Calculated properties

CaInAs in P4/nmm, (100) surface, 12.5 Å film; WC (remark: doubtful: it includes the strain energy of another functional's geometry); surface energy γ: 0.79 J/m2
Y3ZrO in Pm-3m, neutral Y interstitial, 40-atom cell; LAK; N(E) within ~0.4 eV of EF: 1.002 states/eV per atom
K2MgGeSe4 in I-42m, (100) surface, 11.9 Å film; SCAN; E_vac − E_CBM: 3.53 eV
AlCo8NbTi2 in Fmmm; PBEsol; mixing energy relative to Ti3Co8Al and Nb3Co8Al in the Pmmm structure: -0.597 meV/atom
(100)-oriented InCuAg2S4 surface in I-4, 11.2 Å thick; HSE06; computed band gap Eg: 0.00 eV
Y2Sc2CSn2 in I4/mmm; sX-LDA; computed band gap Eg: 0.00 eV
RhLaLiSi2 in F222; r2SCAN; compression modulus: 105 GPa
BaPt4B4 in I4/m, (001) surface, 7.0 Å film; PBEsol (remark: doubtful: this method may have relaxed the cell to another structure than the given one); surface energy γ: 1.58 J/m2